Calculated properties

At the HISS level, O-vacancy defect near the interface of an amorphous HfO2 film on amorphous Al2O3 (distance to interface 1 = 4.1 Å, in a-Al2O3, Al coordination number 3) (remark: one site in one model; a nearby site is lower; a lower state of another sort isn't counted; not converged with the cell's size; a lower structure may be missing; the same calculation in HSE06 missed its lab check) shows an effective Hubbard correlation energy U of the defect at charge +1 of -0.60 eV.
According to harmonic transition-state theory on r2SCAN+rVV10//rev-vdW-DF2, the reaction Si2H6* → SiH3SiH2* + H* on Si-terminated tetragonal MoSi2(112) precovered with 16.9 F per nm² (1.24 nm² cell) (remark: the same calculation in rev-vdW-DF2 missed its lab check on clean surfaces' barriers; the surface itself rearranges; the layer has a lower arrangement that the search missed; the layer rearranges into a higher form than its reference, and a lower one may exist; may include a further rebuilding of the surface) has a log10(k_f/s⁻¹) at 200 °C of -0.3, a log10(k_f/s⁻¹) at 300 °C of 1.8 and a log10(k_f/s⁻¹) at 400 °C of 3.2.
At the optB88-vdW//rev-vdW-DF2 level, the reaction SiH2Cl2* → SiH2Cl* + Cl* on Si-terminated NiSi2(111) precovered with 7.8 CO per nm² (1.15 nm² cell) (remark: the same calculation in rev-vdW-DF2 missed its lab check on clean surfaces' barriers; the surface itself rearranges; the layer rearranges into a lower form than its reference; an adsorbed state may be short-lived; the layer has a lower arrangement that the search missed; counts from the reactant's rearranged layer; the top may be too high, as its layer is in a higher form than the reactant's; the layer is metastable) shows an E_a from the adsorbed reactant of 0.70 eV.
At the HSE06 ΔSCF on r2SCAN+rVV10 geometries level, a P atom (bonded to 3 Cl) of intact adsorbed PCl3 on hydroxylated monoclinic HfO2 (-111) facet with 2.3 terminal OH and 2.3 μ-OH groups per nm² (areal coverage of 0.76 per square nanometer) (remark: its lab check passed, but had no case like this; at best metastable, as a reacted form is lower; less sure, as electrons probably drifted into a level that the hole pulls down) shows a binding energy E_b of the phosphorus 2p3/2 level with respect to the vacuum level of the surface without adsorbates (calibrated to one measured line) of 139.10 eV.
At the PBEsol level, a 3-atom Sb cluster on H-terminated Ru(0001), H in fcc sites at full monolayer coverage (minimum-energy configuration found, non-reacted with the surface) (remark: the same calculation in r2SCAN+rVV10 missed its lab check) shows a binding energy per atom relative to free atoms (positive = bound) of 3.67 eV.
At the ωB97X-D3(BJ) level, an intermediate in the insertion channel leading to Mo(SiBrF2)Br3 in the gas-phase MoBr4 + SiF2 reaction (triplet electronic state, with both the bonds the reaction breaks and those it forms) shows a S_rel (298 K, 1 bar, separated reactants as zero) of -150.2 J/(mol K), a q_Hirshfeld (first reactant fragment) of -0.01 e and a net spin population on the first reactant fragment of 1.92.
At the HSE06 level, a Ca–Hf defect pair (Ca_Al–Hf_Al) in α-Al2O3 (charge +1, spin 1/2, about C1 symmetry, nucleus: Al with 6 O at 1.79 to 2.18 Å, 2.18 Å from the atom with the most spin) (remark: the isotropic part lacks core polarization) shows a smallest-magnitude principal value of the ²⁷Al hyperfine tensor of -21.9 MHz, an intermediate-magnitude principal value of the ²⁷Al hyperfine tensor of -23.2 MHz and a principal ²⁷Al hyperfine coupling of largest magnitude of -23.7 MHz.
At the r2SCAN level, a Ga atom (with a share of the trapped electrons; neighbours O at 1.87, 1.89 and 2.09 Å; nearest metal Zn at 2.47 Å; 1.49 Å from the defect) at an O vacancy (charge 0; the missing O was bonded to 1 In, 2 Ga and 1 Zn; nearest metals Ga at 1.5 Å, Zn at 1.7 Å, Ga at 2.3 Å, In at 2.3 Å and Ga at 3.5 Å) in a-InGaZnO (In:Ga:Zn = 1:4:1) (remark: such values missed their lab check; a learned potential made the glass; the sign means little, as η is near 1) shows a NQCC C_Q for Ga-71 of 26.7 MHz and an EFG asymmetry parameter η of 0.95.
At the r2SCAN-D4/SMD//B3LYP-D4 with no outer waters level, the aqueous conversion of [TeO3]²⁻ (trigonal pyramidal, singlet) to [TeO2(OH)2]²⁻ (seesaw, singlet) (balancing H2O in the liquid state) (remark: not checked against measurements) shows a ΔG⦵ at 25 °C of 9.1 kJ mol⁻¹.
According to r2SCAN on HSE06 geometries, a C–Li defect pair (C_N–Li_Al) in wurtzite AlN [No. 186] (charge -2, spin 1/2, about C3v symmetry, nucleus: Al with 4 N at 1.83 to 1.91 Å, 4.88 Å from the atom with the most spin, mean of 3 alike) (remark: the isotropic part lacks core polarization) has an a_iso(²⁷Al) of 3.24 MHz and an axial part b of the aluminum-27 hyperfine interaction (A∥ = A_iso + 2b) of 0.49 MHz.
At the PBEsol ΔSCF on r2SCAN geometries level, a F–La defect pair (F_O–La_Hf) in hafnon (HfSiO4) (charge 0, atom: O with 1 Si at 1.60 Å, 1 Hf at 2.15 Å and 1 La at 2.30 Å, 2.3 Å from the defect) (remark: such values missed their lab check) shows an O 1s binding energy shift with respect to the pristine bulk of -0.41 eV.
According to DD-PBE0 on HSE06 geometries, a Ca–Hf defect pair (Ca_Y–Hf_Y) in bixbyite Y2O3 (charge -1, spin 1/2, on the Y site with 6 O at a mean 2.28 Å and the Y site with 6 O at a mean 2.28 Å, about C1 symmetry, nucleus: Y with 6 O at 2.24 to 2.38 Å, 3.8 Å from the atom with the most spin) has a net unpaired spin inside the atomic Voronoi polyhedron of 0.147 electrons.
According to r2SCAN ΔSCF on r2SCAN+rVV10 geometries, a surface O atom (bonded to 3 La, and to Al of the adsorbate; 0.3 Å below the adsorbate-free surface's top heavy atom) beside the adsorbed product of the step O-H* + AlMe3 → O-AlMe2* + CH4 on hydroxylated hexagonal La2O3(0001) surface at a coverage of 10.0 OH nm⁻² (areal coverage of 0.83 per square nanometer) (remark: its lab check passed, but had no case like this; one of several forms of this termination; the surface is metastable, as it has a lower form; the product may have lower forms; a little less sure, as it converged slowly) has a binding energy E_b of the oxygen 1s level with respect to the vacuum level of the surface without adsorbates (calibrated to one measured line) of 532.57 eV.
At the HSE06 level, O-vacancy defect near the interface of an amorphous La2O3 film on amorphous HfO2 (distance to interface 1 = 5.4 Å, in a-HfO2, Hf coordination number 3) (remark: one site in one model; the glass itself may hold the carrier; this method missed its lab check) shows a thermodynamic charge-state transition energy (0/-2) measured from the valence band top of amorphous La2O3 of 4.08 eV, a trap depth below the conduction band of amorphous La2O3, 0/-2 transition of 0.65 eV, a thermodynamic charge-state transition energy (0/-2) measured from the valence band top of amorphous HfO2 of 4.75 eV and a trap depth below the conduction band of amorphous HfO2, 0/-2 transition of 0.80 eV.
At the HSE06 at r2SCAN's lattice level, a C–Mg defect pair (C_N–Mg_B) in cubic BN (charge 0, C3v symmetry, atom: the defect's C, with 3 B and 1 Mg as neighbours) shows an ω_E (stiffest axis, all other atoms clamped) of 926 1/cm.
At the HSE06 ΔSCF level, a Si atom (bonded to 1 H at 1.48 Å and 3 Si at 2.31 to 2.33 Å; bonded to the added H; 2.1 Å into the Si from the interface) at a Si vacancy with added 3 H (charge 0; spin moment 1 μB; 3.3 Å into the Si from the interface) in a stack of SiO2/Si(001) (model 3) (remark: atoms' shifts narrowly missed their lab check; one small model of the interface; the mean of any spin-split line; the frozen core made Si's shifts 12% too large in test molecules) shows a Si 2p BE shift (zero at the mean line inside defect-free Si) of -0.19 eV.
According to LDA, tetragonal P42/nmc ZrO2 with Sr and W substituting 6.25% and 6.25% of the cations, respectively (fully relaxed Zr28Sr2W2O64 supercell, one special quasi-random structure) (remark: the same calculation in r2SCAN+rVV10 missed its lab check) has a total energy difference with respect to the polar Pca2_1 polymorph of -23.7 meV per formula unit.
According to ωB97X-D3(BJ), the reaction of RhClF2 with HF to form RhF3 and HCl in the gas phase has a d(Rh-Cl) for the reacting bond of reactant 1 of 2.18 Å, a MBO(Rh–Cl) for the reacting bond in the first reactant of 1.10, a Hirshfeld charge of Rh in the first reactant of 0.65 e, a H–F interatomic distance for the bond undergoing reaction in the second reactant of 0.93 Å and a MBO of the reacting H–F bond in reactant 2 of 0.97.
At the r2SCAN level, Zr-site Si (Si_Zr) in ZrB2 [No. 191] shows a net Bader charge of silicon of 0.91 e, a Si magnetic moment of 0 Bohr magnetons, a relaxation volume ΔV_rel of -3.2 Å³ and a minimum Si-B distance of 2.29 Å.
According to ωB97X-D3(BJ), the gas-phase ligand exchange Ir(hfac)(CO)2 + Al(CH3)3 → Ir(CH3)(CO)2 + Al(hfac)(CH3)2 (hfac: hexafluoroacetylacetonate) has a d(Ir-O) for the reacting bond of reactant 1 of 2.05 Å, a MBO(Ir–O) for the reacting bond in the first reactant of 0.88, a Hirshfeld charge of Ir in the first reactant of 0.10 e, an Al–C interatomic distance for the bond undergoing reaction in the second reactant of 1.96 Å, a MBO of the reacting Al–C bond in reactant 2 of 1.05 and a charge on the aluminum centre in the second reactant by Hirshfeld partitioning of 0.59 e.
According to r2SCAN+rVV10//rev-vdW-DF2, the reaction HfH(NH2)(Cp)* → Hf(NH2)(Cp)* + H* on Hf/N-terminated HfN(100) (remark: the same calculation in rev-vdW-DF2 missed its lab check) has an E_a from the adsorbed reactant of 1.01 eV.
According to RPBE on r2SCAN geometries, vanadium diffusing by the vacancy mechanism in Mo3Si [No. 223] (replacing molybdenum, with a molybdenum-site vacancy as its partner) (remark: not checked against measurements; activation energies built on it missed their lab check) has a migration energy for three-dimensional diffusion of 2.76 eV and an energy of the highest solute–vacancy exchange transition state above the lowest-energy solute–vacancy pair of 2.76 eV.
At the LAK on r2SCAN geometries level, a Ga atom (bonded to 4 O; 3.39 Å from the defect) at interstitial H (charge -1; as a hydroxyl; nearest metals Ga at 2.5 Å, Ga at 2.6 Å, In at 2.6 Å, Ga at 2.8 Å and In at 2.8 Å) in indium gallium oxide (amorphous, 1 In per 2 Ga) (remark: such values missed their lab check; a learned potential made the glass; metals trap two of the electrons, and in HSE06 such forms are almost never as stable as charge +1; includes a lasting rearrangement of the glass) shows a NQCC C_Q for Ga-71 of -8.9 MHz.
According to r2SCAN molecular dynamics, the recoil ejection of H from the surface of clean Si(100)-p(2×2) buckled-dimer surface after addition of 1.7 HBr per nm² (1.18 nm² slab at 0 K, H launched along the outward normal from 0.64 Å below the top atom, 1 bond to substrate Si) (remark: this method missed its lab check on differences between elements' cohesive energies; from the kinematics of one elastic head-on hit from behind, so not a sputtering threshold) has an incident He ion energy E_i at which T_max reaches the recoil threshold of 5.61 eV, an incident Ne ion energy E_i at which T_max reaches the recoil threshold of 19.9 eV, an incident Ar ion energy E_i at which T_max reaches the recoil threshold of 37.5 eV, an incident Kr ion energy E_i at which T_max reaches the recoil threshold of 76.7 eV, an incident Xe ion energy E_i at which T_max reaches the recoil threshold of 119 eV and an electron energy E_e required to produce the threshold recoil in a head-on elastic collision of 1.65 keV.